Compound  Case  Method  Remark  Mean adsorption energy per F atom (F taken from gaseous HF minus ½ H2, negative if exothermic) [eV]
layer of F adatoms on Rh(100)  5.2 F atoms per nm²  BEEF-vdW on rescaled rev-vdW-DF2 geometries  the same calculation in rev-vdW-DF2 missed its lab check on pure metals  -0.12